First-principles data

V2NiRh3 in Cmmm; DFT-r2SCAN; logarithmic volume derivative of the magnetic moment 4.99; bulk modulus 244 GPa
Ti5Zn2In in I4/mmm; DFT-r2SCAN; logarithmic volume derivative of the magnetic moment 1.90; bulk modulus 110 GPa
ZrFeSi in Pnma; DFT-r2SCAN; logarithmic volume derivative of the magnetic moment 1.45; bulk modulus 150 GPa
Mn2Pt9Ga in P4/mmm; DFT-r2SCAN; logarithmic volume derivative of the magnetic moment 0.46; bulk modulus 231 GPa
Ag4NiF7 in P-1; r2SCAN+U; logarithmic volume derivative of the magnetic moment 0.02; bulk modulus 43.6 GPa
YFe2Al2B in P4/mmm; DFT-r2SCAN; logarithmic volume derivative of the magnetic moment 2.15; bulk modulus 107 GPa
MnFeIr2 in P4/mmm; DFT-r2SCAN; logarithmic volume derivative of the magnetic moment 0.95; bulk modulus 232 GPa
Fe2MnGe in F-43m; DFT-r2SCAN; logarithmic volume derivative of the magnetic moment 0.71; bulk modulus 138 GPa
Sc8Zr in Fmm2; DFT-r2SCAN; logarithmic volume derivative of the magnetic moment 0.08; bulk modulus 57.9 GPa
LaFe4Sb12 in Im-3; DFT-r2SCAN; logarithmic volume derivative of the magnetic moment 6.15; bulk modulus 77.3 GPa; vs measured: bulk modulus = 89 GPa (skutterudite, 298 K, 99% dense)
Ca2NiRh2 in Immm; DFT-r2SCAN; logarithmic volume derivative of the magnetic moment 3.41; bulk modulus 85.9 GPa
VCo4Al5 in P4/mmm; DFT-r2SCAN; logarithmic volume derivative of the magnetic moment 3.71; bulk modulus 154 GPa